formula	symmetry	theory	computed band gap [eV]
ordered Ge$_{0.4}$Si$_{0.6}$	R3m	rev-vdW-DF2	0.4